Task: estimate the evGW0@r²SCAN result for Rb₃NbO₄ in I4̄2m (+1.5% equibiaxial strain in (100)).
Answer: calculated lowest direct band-gap energy E_dir 5.330 eV